Simulation summary

According to v2-sregTM, monoclinic Nb₂NiBi (space group P2₁/m, no. 11) (+1% isotropic strain within the (010) plane) has a D(E) averaged from about 0.2 eV below to about 0.2 eV above EF of 0.839 states/eV per atom.
According to DFT (PBEsol), tetragonal ScIrNiGe₂ (space group I-4m2, no. 119) has a D(E) averaged from about 0.2 eV below to about 0.2 eV above EF of 0.695 states/eV per atom.